DFT results

- Tl3VO4 (space group P63, No. 173): r2SCAN magnetic moment 0.00 Bohr magnetons per atom